DFT results

Crystal, Symmetry, Case, Method, Result
trigonal Sr3Mg2Cu2As4, P-3m1, 600 K, r2SCAN, Λ_median of heat-carrying phonons 10 nm; median phonon group velocity (heat-carrying modes) 2.5 km/s; median relaxation time τ of the heat carriers 3.9 ps
orthorhombic BaNiO2, Cmcm, -, r2SCAN+U, coefficient of thermal expansion (CTE) in the a direction at 300 K 17.0 ×10⁻⁶ K⁻¹; thermal expansion coefficient along the b axis at 300 K 4.2 ×10⁻⁶ K⁻¹; lattice thermal expansion coefficient (1/c)(dc/dT) at 300 K 24.0 ×10⁻⁶ K⁻¹